First-principles data

crystal & case & functional & remark & harmonic wavenumber [cm-1] \\
\hline
clean Si(001)-(2×1) surface & band of the Ge-H stretch of GeH bonded to three Si (one mode per cell) at the reacting site after the step SiH4(g) → SiH3* + H* (at neighbouring atoms of two dimers in one row (bare Ge and bare Ge)), 2.4 nm² surface cell & PBEsol & the product may have lower forms & 1990 \\
amorphous SiO₂ surface with 4.1 OH groups per nm² & band of the bend of OH bonded to Si (mixed with the Si-O stretch of OH bonded to Si; motion of the slab's own bonds; the higher in wavenumber of 2 such; one mode per cell) at the reacting site before the step O-H* + O-Hf(NEtMe)3* → (O)2Hf(NEtMe)2* + HNEtMe (earlier: Hf(NEtMe)4 binds at O-H and loses NEtMe as HNEtMe), 1.5 nm² surface cell & PBEsol & such values missed their lab check in r2SCAN+rVV10; one small patch, and a learned potential made the glass & 1056 \\